Simulation summary

According to ωB97M-V//ωB97X-D3(BJ), gaseous InCl(NEtMe)⁺ (rearranged, cation of: chloro(ethylmethylamido)indium) (remark: the ion is at best metastable) has a ground-state spin multiplicity of 1. According to ωB97M-V//ωB97X-D3(BJ), gaseous CCl⁻ (anion of: chloromethylidyne radical) has a ground-state spin multiplicity of 3. At the ωB97M-V//ωB97X-D3(BJ) level, gaseous Zr(MeCp)Me(OMe)⁺ (cation of: methoxo(methyl)(methylcyclopentadienyl)zirconium) shows a ground-state spin multiplicity of 1. According to ωB97M-V//ωB97X-D3(BJ), gaseous PtCl2(CO)2 (name: dicarbonyldichloroplatinum) has a ground-state spin multiplicity of 1.